Relaxed structures from a DFT study of a regular In-O bond near the interface of Al2O3 on In-terminated InP(001)

They can include metastable forms and reference structures, such as a clean host or a free molecule. Learned potentials proposed many of the starting structures, and made any amorphous part.

A reaction's end (Al58H4In56O98P48), relaxed in r2SCAN:
264
Lattice="11.8136 0 0 0 11.8136 0 0.3338 0.4991 31.6408" pbc="T T T"
In 6.461 5.716 0.001
In 0.514 0.139 0.07
In 8.991 3.05 0.141
O 7.893 10.854 0.105
In 2.764 3.308 0.216
In 11.507 6.297 0.164
In 6.065 0.047 0.418
In 8.927 9.235 0.902
In 2.943 9.09 1.004
P 4.519 4.762 1.539
P 7.412 1.784 1.695
P 10.287 4.65 1.691
P 1.546 1.723 1.82
P 1.357 7.413 1.84
P 7.315 7.494 1.761
P 10.647 10.788 1.853
P 4.554 10.649 2.037
In 5.897 3.287 3.134
In 8.967 0.316 3.194
In 11.824 3.207 3.182
In 3.066 6.078 3.212
In 8.849 6.101 3.246
In 0.048 9.118 3.307
In 2.977 0.341 3.385
In 5.981 8.999 3.364
P 4.543 1.794 4.739
P 10.367 1.785 4.743
P 1.546 4.631 4.684
P 7.38 4.652 4.733
P 10.362 7.592 4.708
P 7.506 10.583 4.679
P 4.421 7.593 4.776
P 1.551 10.569 4.788
In 6.004 0.241 6.164
In 11.842 0.262 6.189
In 3.007 3.201 6.216
In 8.882 3.217 6.222
In 0.075 6.137 6.16
In 5.944 6.138 6.226
In 8.93 9.101 6.197
In 3.004 9.109 6.266
P 1.527 1.717 7.676
P 7.437 1.712 7.696
P 4.469 4.672 7.705
P 10.395 4.688 7.667
P 1.512 7.615 7.691
P 7.43 7.642 7.672
P 4.512 10.603 7.674
P 10.389 10.583 7.679
In 11.86 3.199 9.146
In 8.924 6.172 9.139
In 3.01 0.245 9.151
In 8.919 0.239 9.166
In 5.957 3.197 9.165
In 2.998 6.152 9.167
In 5.96 9.115 9.161
In 11.853 9.103 9.159
P 4.478 1.723 10.635
P 10.403 1.715 10.638
P 1.502 4.693 10.632
P 7.445 4.698 10.617
P 4.49 7.62 10.633
P 10.391 7.624 10.647
P 1.514 10.59 10.626
P 7.436 10.58 10.642
In 11.861 0.234 12.145
In 5.984 0.275 12.111
In 2.985 3.211 12.076
In 8.935 3.23 12.08
In 5.984 6.166 12.126
In 11.856 6.151 12.149
In 2.97 9.078 12.071
In 8.9 9.089 12.109
P 4.467 10.556 13.491
P 1.498 1.789 13.582
P 7.467 1.787 13.56
P 4.479 4.664 13.551
P 10.394 4.655 13.63
P 1.512 7.648 13.621
P 7.489 7.598 13.64
P 10.34 10.567 13.599
In 3.029 0.271 14.914
In 2.993 6.103 15.026
In 5.995 9.18 14.984
In 8.928 0.32 15.06
In 5.952 3.218 15.051
In 11.745 9.042 15.1
In 11.84 3.201 15.171
In 8.941 6.084 15.165
P 4.644 1.538 16.435
P 4.594 7.556 16.416
P 1.395 10.733 16.355
P 7.3 10.806 16.468
P 7.43 4.589 16.645
P 1.539 4.718 16.593
P 10.416 1.657 16.661
P 10.469 7.463 16.732
H 4.297 10.925 17.259
In 2.883 9.026 17.416
H 4.788 10.377 17.425
In 8.806 9.139 17.549
In 3.026 2.965 17.655
In 6.304 6.444 17.966
In 0.332 0.415 18.185
In 8.87 3.02 18.17
O 1.431 7.91 18.389
In 6.06 0.439 18.483
In 0.383 6.147 18.467
O 7.265 8.134 18.594
O 1.496 2.028 18.776
O 7.812 1.435 19.156
O 4.429 3.302 19.153
H 9.641 4.119 19.266
O 2.644 10.111 19.289
O 8.601 10.247 19.372
O 4.28 0.672 19.736
O 3.367 5.976 19.662
Al 1.279 8.987 19.757
O 5.614 10.257 19.83
O 0.671 4.589 19.912
Al 7.11 9.306 19.93
Al 4.583 4.807 19.997
O 6.06 5.809 19.969
O 11.384 9.335 20.002
O 11.521 11.782 20.11
Al 1.086 2.908 20.237
Al 10.076 10.658 20.336
Al 3.941 10.825 20.299
O 11.663 6.928 20.632
Al 4.339 2.215 20.742
Al 7.944 1.417 20.969
O 11.371 2.464 21.002
O 6.218 2.156 21.112
Al 3.05 6.785 21.136
O 2.22 8.299 21.102
O 2.562 2.916 21.224
O 9.502 0.448 21.345
Al 0.399 5.486 21.401
O 7.123 8.227 21.386
Al 6.165 6.706 21.539
Al 10.918 8.329 21.507
O 4.72 3.997 21.585
O 9.529 9.551 21.624
O 8.495 3.058 21.702
Al 11.339 0.798 21.811
O 3.137 10.627 21.971
Al 10.221 3.25 22.139
Al 6.648 3.662 22.121
O 2.069 5.629 22.128
O 4.5 6.891 22.137
O 7.271 11.939 22.134
O 4.235 1.146 22.332
O 10.88 4.878 22.41
O 1.208 0.892 22.547
Al 3.022 4.056 22.589
O 6.873 5.427 22.556
O 9.814 7.38 22.641
Al 2.122 9.234 22.623
Al 8.424 8.564 22.689
O 0.301 9.041 22.682
Al 5.911 1.045 22.804
Al 8.913 11.502 23.015
Al 2.816 12.106 22.992
O 10.808 11.457 23.225
O 10.934 2.279 23.443
O 6.443 2.657 23.565
Al 10.191 6.012 23.655
O 1.566 3.707 23.763
O 2.847 8.086 23.789
O 4.103 4.725 23.871
O 8.495 9.974 23.873
Al 0.998 2.019 23.96
Al 3.774 6.543 23.974
O 7.56 7.695 24.028
Al 11.733 10.209 23.984
O 8.764 1.107 24.154
O 1.752 10.321 24.234
Al 7.165 6.006 24.253
O 2.748 1.208 24.539
O 8.874 5.182 24.45
O 6.09 0.415 24.578
O 11.67 6.346 24.597
Al 7.26 1.728 24.8
Al 1.131 5.085 24.871
O 5.272 6.827 24.86
Al 10.234 1.622 25.097
Al 8.13 8.944 25.299
Al 2.364 8.96 25.255
O 12.022 1.41 25.415
Al 4.985 4.528 25.387
O 6.724 4.743 25.42
O 2.567 5.935 25.387
O 10.955 9.551 25.416
O 6.32 9.554 25.585
O 9.403 7.578 25.759
Al 8.456 4.118 25.9
Al 11.324 7.752 25.877
O 10.154 3.305 25.977
Al 3.652 1.372 26.059
O 4.569 2.939 26.129
Al 5.372 8.151 26.052
Al 6.04 11.229 26.051
O 7.762 2.487 26.25
O 1.206 8.302 26.385
O 3.695 8.733 26.368
O 9.689 0.454 26.487
O 1 4.26 26.453
O 4.527 11.79 26.74
O 8.551 9.713 26.903
Al 10.229 10.509 26.887
Al 0.719 0.958 26.998
O 4.466 5.303 27.009
Al 2.585 5.067 27.144
Al 11.37 3.574 27.242
O 11.062 6.519 27.199
Al 9.296 6.632 27.242
O 6.533 7.441 27.244
O 12.034 11.156 27.239
O 2.359 1.422 27.308
O 8.613 5.036 27.441
O 6.9 12.071 27.401
Al 8.386 1.276 27.59
Al 2.567 8.066 27.752
Al 4.786 3.622 27.893
O 11.509 1.978 28.047
O 1.897 6.405 28.11
Al 5.527 6.309 28.264
Al 7.631 8.848 28.259
O 3.044 3.774 28.373
O 10.783 9.415 28.421
O 4.127 7.524 28.545
Al 5.358 12.139 28.529
O 4.863 2.05 28.62
O 6.131 4.609 28.645
Al 12.057 6.118 28.56
O 6.06 9.676 28.623
O 8.817 7.464 28.664
O 8.541 2.665 28.763
O 11.643 4.415 28.822
Al 0.386 10.35 28.773
Al 3.044 1.901 28.938
Al 7.861 4.245 28.91
O 1.976 9.504 28.859
O 9.196 12.111 29.031
O 3.662 11.927 29.336
Al 10.643 1.209 29.421
Al 5.149 8.541 29.569
Al 9.991 8.391 29.68
O 11.45 7.1 29.807
O 8.451 9.533 29.772
O 6.106 7.084 29.924
O 11.781 11.698 29.899
Al 3 10.486 29.973
Al 8.028 11.203 29.994
O 6.427 12.015 30.012
O 1.727 2.143 30.148
Al 0.557 3.485 30.174
O 8.116 4.834 30.611
O 10.903 2.472 30.728
O 4.153 9.359 30.717
H 4.29 2.988 30.874
O 1.275 4.736 31.189
O 10.371 8.446 31.431
O 2.102 10.83 31.437

A reaction's end (Al58H4In56O98P48), relaxed in r2SCAN:
264
Lattice="11.8136 0 0 0 11.8136 0 0.3338 0.4991 31.6408" pbc="T T T"
In 6.463 5.716 0.002
In 0.51 0.126 0.079
In 8.992 3.049 0.146
O 7.899 10.851 0.109
In 2.764 3.31 0.222
In 11.502 6.302 0.168
In 6.07 0.044 0.421
In 8.934 9.236 0.916
In 2.946 9.087 1.014
P 4.519 4.768 1.533
P 7.41 1.787 1.693
P 10.287 4.652 1.691
P 1.544 1.724 1.819
P 1.355 7.413 1.841
P 7.315 7.498 1.758
P 10.649 10.794 1.859
P 4.555 10.654 2.037
In 5.897 3.296 3.13
In 8.968 0.327 3.196
In 11.828 3.213 3.182
In 3.069 6.083 3.211
In 8.85 6.108 3.244
In 0.054 9.125 3.309
In 2.979 0.35 3.383
In 5.984 9.006 3.364
P 4.544 1.806 4.73
P 10.368 1.797 4.74
P 1.548 4.64 4.678
P 7.379 4.662 4.726
P 10.361 7.604 4.701
P 7.508 10.593 4.672
P 4.422 7.602 4.77
P 1.553 10.58 4.783
In 0.081 6.154 6.149
In 6.009 0.258 6.154
In 11.845 0.275 6.184
In 3.013 3.215 6.209
In 8.885 3.233 6.217
In 5.949 6.152 6.221
In 8.935 9.116 6.191
In 3.009 9.123 6.26
P 10.399 4.71 7.649
P 1.531 1.734 7.665
P 7.437 1.732 7.685
P 4.473 4.687 7.695
P 1.511 7.636 7.679
P 7.434 7.66 7.661
P 4.517 10.623 7.658
P 10.39 10.601 7.671
In 3.017 0.264 9.138
In 11.866 3.224 9.127
In 3.002 6.175 9.148
In 8.936 6.197 9.127
In 5.969 9.143 9.145
In 8.922 0.264 9.155
In 5.963 3.217 9.159
In 11.853 9.122 9.154
P 4.482 1.74 10.624
P 10.403 1.751 10.614
P 1.506 4.719 10.609
P 7.457 4.723 10.596
P 4.492 7.65 10.602
P 10.393 7.646 10.643
P 1.516 10.617 10.609
P 7.443 10.605 10.629
In 2.968 9.095 12.047
In 5.991 0.294 12.103
In 11.862 0.274 12.115
In 2.99 3.241 12.051
In 8.947 3.265 12.069
In 6.006 6.216 12.087
In 11.869 6.17 12.138
In 8.908 9.125 12.109
P 7.486 1.808 13.541
P 4.5 4.708 13.49
P 4.469 10.566 13.467
P 1.484 1.841 13.558
P 10.391 4.699 13.629
P 7.483 7.64 13.623
P 1.514 7.675 13.601
P 10.372 10.602 13.574
In 2.989 0.268 14.846
In 8.951 0.333 15.037
In 6.001 3.308 14.986
In 3.039 6.154 14.974
In 5.959 9.175 14.998
In 11.737 9.049 15.105
In 11.784 3.2 15.168
In 8.999 6.202 15.17
P 4.617 1.607 16.283
P 1.401 10.764 16.324
P 4.548 7.574 16.431
P 7.301 10.823 16.43
P 1.611 4.699 16.515
P 7.486 4.617 16.608
P 10.422 1.644 16.689
P 10.531 7.517 16.754
In 8.808 9.147 17.497
In 3.117 9.383 17.483
In 3.012 2.914 17.605
H 4.641 10.468 17.78
In 6.293 6.435 17.894
In 0.372 0.366 18.2
In 5.975 0.564 18.19
In 8.858 3.013 18.164
O 1.616 8.04 18.351
In 1.167 6.068 18.59
O 7.266 8.113 18.566
O 1.525 1.992 18.796
H 5.245 9.884 18.988
O 7.72 1.429 19.102
O 4.37 3.288 19.147
H 9.55 4.053 19.353
O 8.563 10.216 19.38
O 2.464 10.331 19.41
O 3.188 5.938 19.7
O 4.432 0.602 19.773
Al 1.264 9.018 19.754
O 5.924 5.856 19.92
O 0.695 4.534 19.968
Al 4.498 4.799 19.99
Al 7.202 9.176 19.967
O 11.35 9.293 19.977
O 5.449 9.867 19.967
O 11.498 11.746 20.113
Al 1.096 2.85 20.266
Al 10.057 10.617 20.327
Al 3.827 10.868 20.398
Al 4.361 2.2 20.744
O 11.855 6.956 20.715
Al 7.896 1.377 20.918
O 11.368 2.42 21.015
O 6.207 2.167 21.125
O 2.289 8.369 21.095
Al 3.001 6.806 21.211
O 9.464 0.414 21.326
O 2.567 2.864 21.251
Al 0.399 5.451 21.439
O 7.16 8.137 21.408
Al 6.133 6.661 21.527
Al 10.95 8.3 21.504
O 4.689 4.003 21.572
O 9.518 9.504 21.615
O 8.48 3.015 21.698
Al 11.32 0.75 21.8
Al 10.204 3.212 22.133
Al 6.673 3.632 22.131
O 4.483 6.856 22.142
O 3.156 10.638 22.071
O 7.227 11.902 22.107
O 2.074 5.607 22.188
O 4.226 1.145 22.339
O 10.856 4.845 22.403
O 6.867 5.398 22.541
O 1.187 0.865 22.567
Al 3.022 4.022 22.609
O 9.842 7.346 22.637
Al 8.45 8.516 22.706
O 0.304 9.062 22.673
Al 2.117 9.241 22.652
Al 5.901 1.029 22.813
Al 8.884 11.481 23.003
Al 2.808 12.129 23.036
O 10.78 11.435 23.214
O 10.907 2.268 23.461
O 6.433 2.637 23.577
Al 10.187 5.976 23.658
O 1.546 3.683 23.769
O 2.827 8.058 23.795
O 4.101 4.687 23.891
O 8.486 9.947 23.866
Al 0.952 2.007 23.966
Al 3.752 6.505 24
O 7.57 7.663 24.038
Al 11.718 10.203 23.994
O 8.74 1.076 24.151
Al 7.148 5.983 24.252
O 1.73 10.296 24.274
O 8.861 5.155 24.447
O 6.076 0.391 24.58
O 2.735 1.213 24.566
O 11.66 6.315 24.604
Al 7.245 1.702 24.813
Al 1.121 5.059 24.881
O 5.266 6.811 24.851
Al 10.209 1.6 25.105
Al 2.344 8.928 25.27
Al 8.121 8.924 25.303
O 11.999 1.376 25.419
Al 4.983 4.485 25.402
O 6.716 4.722 25.423
O 2.556 5.911 25.396
O 10.938 9.53 25.418
O 6.309 9.531 25.58
O 9.396 7.558 25.77
Al 8.448 4.099 25.905
Al 11.308 7.728 25.886
O 10.144 3.286 25.985
Al 3.641 1.35 26.084
O 4.573 2.905 26.149
Al 5.361 8.129 26.051
Al 6.027 11.204 26.056
O 7.757 2.467 26.253
O 1.188 8.271 26.4
O 3.681 8.697 26.375
O 9.669 0.432 26.489
O 0.993 4.232 26.461
O 4.513 11.761 26.747
O 8.535 9.696 26.905
Al 10.215 10.489 26.893
Al 0.706 0.935 27.004
O 4.457 5.276 27.012
Al 2.576 5.04 27.157
O 11.049 6.489 27.206
O 6.518 7.421 27.245
O 12.019 11.133 27.244
O 2.344 1.398 27.323
Al 11.359 3.553 27.251
Al 9.285 6.612 27.252
O 8.597 5.017 27.446
O 6.888 12.053 27.401
Al 8.374 1.258 27.599
Al 2.553 8.039 27.766
Al 4.779 3.598 27.912
O 11.495 1.956 28.05
O 1.885 6.378 28.121
Al 5.517 6.291 28.27
Al 7.612 8.832 28.262
O 3.037 3.749 28.383
O 10.767 9.396 28.423
Al 5.349 12.107 28.538
O 4.853 2.021 28.631
Al 12.043 6.095 28.571
O 4.113 7.497 28.557
O 6.035 9.662 28.611
O 6.118 4.592 28.657
O 8.802 7.449 28.669
O 8.519 2.647 28.769
O 11.633 4.392 28.83
Al 0.372 10.328 28.78
Al 7.849 4.229 28.919
O 1.961 9.48 28.867
Al 3.034 1.874 28.953
O 9.19 12.095 29.034
O 3.651 11.901 29.342
Al 10.639 1.189 29.431
Al 5.136 8.526 29.57
Al 9.974 8.377 29.684
O 11.43 7.082 29.811
O 8.43 9.517 29.771
O 6.106 7.077 29.92
O 11.773 11.677 29.905
Al 2.985 10.463 29.981
Al 8.026 11.189 30.002
O 6.422 11.991 30.017
O 1.715 2.12 30.154
Al 0.552 3.469 30.185
O 8.114 4.828 30.612
O 10.895 2.457 30.733
O 4.143 9.34 30.721
H 4.278 2.983 30.871
O 1.273 4.726 31.187
O 10.371 8.453 31.429
O 2.093 10.815 31.445

A reaction's end (Al58H4In56O98P48), relaxed in r2SCAN:
264
Lattice="11.8136 0 0 0 11.8136 0 0.3338 0.4991 31.6408" pbc="T T T"
In 6.466 5.726 0.012
In 0.519 0.136 0.09
O 7.903 10.856 0.122
In 8.994 3.06 0.152
In 2.77 3.315 0.225
In 11.511 6.311 0.174
In 6.077 0.05 0.441
In 8.942 9.243 0.924
In 2.954 9.093 1.019
P 4.534 4.763 1.542
P 7.427 1.79 1.705
P 10.301 4.654 1.696
P 1.565 1.724 1.829
P 1.371 7.413 1.847
P 7.333 7.495 1.767
P 10.666 10.792 1.867
P 4.568 10.649 2.05
In 5.915 3.295 3.141
In 8.99 0.327 3.2
In 11.844 3.212 3.183
In 3.088 6.081 3.213
In 8.868 6.104 3.253
In 0.072 9.122 3.316
In 2.997 0.348 3.394
In 6.001 9 3.368
P 4.572 1.796 4.74
P 10.396 1.789 4.744
P 1.573 4.631 4.677
P 7.405 4.653 4.738
P 10.387 7.593 4.708
P 7.537 10.58 4.668
P 4.447 7.592 4.776
P 1.579 10.57 4.792
In 6.044 0.241 6.151
In 11.873 0.267 6.189
In 3.036 3.208 6.21
In 8.915 3.22 6.222
In 0.109 6.139 6.151
In 5.974 6.144 6.228
In 8.96 9.106 6.194
In 3.04 9.113 6.266
P 1.564 1.722 7.669
P 7.48 1.701 7.685
P 4.501 4.672 7.697
P 10.437 4.688 7.655
P 1.55 7.611 7.678
P 7.464 7.647 7.666
P 4.563 10.604 7.66
P 10.423 10.584 7.672
In 3.069 0.256 9.126
In 5.996 3.186 9.138
In 11.903 3.206 9.14
In 8.968 6.176 9.12
In 11.894 9.102 9.139
In 8.965 0.24 9.169
In 3.033 6.153 9.16
In 6.006 9.124 9.161
P 4.521 1.733 10.626
P 10.455 1.719 10.632
P 1.547 4.693 10.633
P 7.491 4.682 10.569
P 4.527 7.624 10.616
P 10.444 7.617 10.625
P 1.58 10.588 10.575
P 7.488 10.58 10.647
In 0.148 0.242 12.096
In 6.031 0.287 12.101
In 3.041 3.223 12.08
In 8.977 3.242 12.058
In 6.03 6.143 12.067
In 11.899 6.152 12.146
In 3.003 9.084 12.05
In 8.97 9.084 12.101
P 7.523 1.798 13.54
P 4.52 4.703 13.547
P 4.521 10.544 13.459
P 10.486 10.547 13.529
P 1.576 1.78 13.584
P 10.436 4.652 13.624
P 7.556 7.53 13.562
P 1.548 7.661 13.613
In 9.04 0.273 14.946
In 6.1 9.136 14.883
In 3.074 12.02 14.907
In 6.024 3.262 15.009
In 3.042 6.159 15.034
In 11.881 3.184 15.146
In 11.798 9.034 15.13
In 8.995 6.099 15.164
P 7.38 10.786 16.225
P 4.621 1.636 16.386
P 4.651 7.616 16.417
P 1.469 10.723 16.384
P 10.469 1.625 16.628
P 1.514 4.791 16.561
P 7.472 4.604 16.653
P 10.452 7.513 16.768
In 3.005 9.099 17.509
In 8.72 9.194 17.545
In 2.954 3.042 17.607
In 6.303 6.438 17.979
H 6.315 11.215 18.029
In 9.006 3.077 18.127
In 0.374 0.396 18.192
O 1.494 7.919 18.38
In 0.345 6.198 18.453
O 7.215 8.146 18.603
In 5.779 1.42 18.657
H 5.938 11.12 18.715
O 1.497 2.054 18.78
O 4.465 3.217 19.146
O 7.807 1.628 19.152
H 9.788 4.195 19.198
O 2.576 10.168 19.329
O 8.515 10.237 19.415
O 3.373 5.885 19.671
Al 1.258 8.98 19.751
O 4.192 0.659 19.9
O 0.655 4.603 19.901
Al 4.599 4.739 20.021
O 6.067 5.741 19.987
Al 7.017 9.257 19.992
O 11.361 9.33 19.996
O 11.488 11.78 20.097
Al 1.047 2.923 20.234
O 5.397 9.895 20.155
Al 10.03 10.644 20.325
Al 3.901 10.765 20.392
O 11.645 6.938 20.625
Al 4.198 2.159 20.943
Al 7.936 1.41 20.968
O 11.347 2.46 21.016
O 6.16 2.119 21.081
Al 3.049 6.757 21.115
O 2.213 8.273 21.09
O 9.48 0.446 21.338
O 2.503 2.915 21.266
Al 0.37 5.492 21.392
O 7.179 8.13 21.407
Al 10.904 8.335 21.512
O 4.672 3.937 21.616
Al 6.158 6.669 21.551
O 9.525 9.556 21.648
O 8.462 3.047 21.717
Al 11.328 0.779 21.8
O 3.071 10.61 22.032
Al 6.635 3.624 22.136
O 2.041 5.63 22.125
O 4.484 6.853 22.14
O 7.256 11.93 22.134
Al 10.196 3.245 22.158
O 10.856 4.878 22.406
O 4.192 1.111 22.474
O 1.18 0.891 22.581
Al 2.962 4.076 22.63
O 6.839 5.383 22.579
Al 2.103 9.196 22.62
O 9.825 7.378 22.662
Al 8.424 8.538 22.705
O 0.293 9.035 22.692
Al 5.888 0.967 22.86
Al 8.904 11.479 23.014
Al 2.743 12.035 23.105
O 10.794 11.45 23.216
O 10.905 2.297 23.473
O 6.425 2.599 23.557
Al 10.181 6.003 23.67
O 1.532 3.714 23.792
O 2.827 8.078 23.805
O 4.075 4.721 23.887
O 8.479 9.958 23.883
Al 0.958 2.025 23.985
Al 3.76 6.539 23.983
Al 11.718 10.208 23.989
O 7.555 7.672 24.05
O 8.758 1.085 24.158
Al 7.151 5.986 24.265
O 1.74 10.335 24.255
O 8.862 5.168 24.461
O 2.688 1.201 24.609
O 11.654 6.34 24.617
O 6.103 12.188 24.612
Al 7.258 1.703 24.811
Al 1.109 5.087 24.908
O 5.255 6.812 24.874
Al 10.208 1.624 25.121
Al 8.115 8.932 25.312
Al 2.349 8.962 25.268
O 11.989 1.412 25.439
Al 4.961 4.531 25.407
O 6.704 4.721 25.426
O 2.553 5.931 25.409
O 10.942 9.551 25.422
O 6.307 9.538 25.603
O 9.395 7.575 25.777
Al 8.44 4.11 25.918
Al 11.308 7.751 25.893
O 10.137 3.306 26.005
Al 3.629 1.372 26.1
O 4.547 2.94 26.148
Al 5.359 8.136 26.068
Al 6.033 11.208 26.094
O 7.753 2.474 26.255
O 1.192 8.302 26.397
O 3.682 8.727 26.378
O 9.668 0.45 26.505
O 0.986 4.256 26.483
O 4.516 11.788 26.764
O 8.538 9.711 26.913
Al 10.217 10.507 26.897
Al 0.706 0.957 27.017
O 4.453 5.302 27.029
Al 2.574 5.064 27.17
O 11.05 6.512 27.215
O 12.021 11.154 27.249
O 2.341 1.418 27.349
Al 11.353 3.569 27.269
Al 9.285 6.628 27.258
O 6.522 7.431 27.258
O 6.891 12.066 27.432
O 8.59 5.037 27.453
Al 8.375 1.274 27.613
Al 2.555 8.064 27.765
Al 4.774 3.622 27.913
O 11.495 1.974 28.068
O 1.885 6.405 28.129
Al 5.517 6.308 28.284
Al 7.621 8.848 28.272
O 3.035 3.774 28.398
O 10.772 9.413 28.428
O 4.854 2.048 28.636
Al 12.045 6.114 28.577
O 4.117 7.523 28.556
O 6.046 9.675 28.622
Al 5.351 12.138 28.557
O 6.116 4.609 28.668
O 8.808 7.464 28.679
O 8.513 2.667 28.774
O 11.628 4.413 28.847
Al 0.377 10.346 28.783
Al 7.846 4.248 28.927
O 1.968 9.504 28.869
Al 3.037 1.9 28.97
O 9.193 12.117 29.054
Al 10.646 1.2 29.446
O 3.658 11.927 29.363
Al 5.14 8.543 29.577
Al 9.982 8.393 29.692
O 11.437 7.101 29.82
O 8.439 9.534 29.78
O 6.099 7.089 29.935
O 11.782 11.69 29.915
Al 2.99 10.483 29.989
Al 8.027 11.204 30.013
O 6.424 12.01 30.037
O 1.717 2.14 30.172
Al 0.552 3.486 30.197
O 8.115 4.841 30.621
O 10.899 2.47 30.746
O 4.148 9.358 30.726
H 4.282 2.991 30.871
O 1.279 4.74 31.2
O 10.379 8.464 31.437
O 2.099 10.824 31.456
